Computed values

We ran HSE06 on Sn4CuAuNi2 (P-3m1) and found that its density of states within about 0.2 eV of the Fermi level is 0.289 states/eV per atom. When Co6LiZnGa4 (I4/mmm) (-0.5% biaxial strain in the (100) plane) is calculated with r²SCAN+SOC, the density of states within about 0.4 eV of the Fermi level is 0.644 states/eV per atom. We ran rev-vdW-DF2 on HfLi2K2S4 (C2/m) (constrained to the K2Li2HfSe4 lattice) (remark: doubtful) and found that its hole mass (harmonic mean over directions) is 0.776 m_e. When VSc2AsO8 (Amm2) ((001) in-plane biaxial strain of +2.25%) is calculated with r2SCAN, the onset of strong absorption (10 per μm) is 4.066 eV, the reflectance at 589 nm is 12.65 %, the refractive index at 589 nm is 2.104, the extinction coefficient at 589 nm is 0.000, the refractive index at 193 nm is 2.111 and the extinction coefficient at 193 nm is 1.030. When Ni5Mo (P-62m) (at p = 5 GPa) is calculated with SevenNet-l3i5 (machine-learned potential), the volume is 11.3 Å³/atom. We ran r2SCAN on MgTi3Zr3Hf (P3m1) and found that its density of states within about 0.4 eV of the Fermi level is 1.057 states/eV per atom. When In2Sn2Te5 (P-3m1) (P-3m1 configuration, 29% heteroatomic pairs) is calculated with LDA, the density of states within about 0.4 eV of the Fermi level is 0.339 states/eV per atom. We ran rMS-RPBEl on Fe2RuSr3O9 (P4/mmm) and found that its magnetic moment is 0.66 μB/atom. We ran LMBJ on SnSrO3 (Imma) ((100) in-plane biaxial strain of +2%) and found that its electron effective mass is 0.36 m_e. When Ir5W (Amm2) is calculated with PET-MAD-S 1.6 (machine-learned potential), the lowest optical phonon at the zone centre (negative if imaginary) is 75.37 cm⁻¹. We ran r²SCAN+D3(BJ) on alpha-O (C2/m) (at p = 1.5 GPa) and found that its largest spin moment on one atom is 0.659 μB. When FeAl4 (I4/m) is calculated with HSE06, the formation energy is 0.13 eV/atom. We ran HSE06 on Sn3Si3N8 (C2) (+0.5% axial strain in the [001] direction) and found that its volume is 12.0 Å³/atom. When In4CsI5 (R-3m) is calculated with HSE06, the formation energy is -0.80 eV/atom. When InSbS (C2/m) is calculated with M08-SO, the computed smallest direct gap is 3.424 eV. We ran HISS on CO2 (R-3c) and found that its computed band gap is 9.53 eV.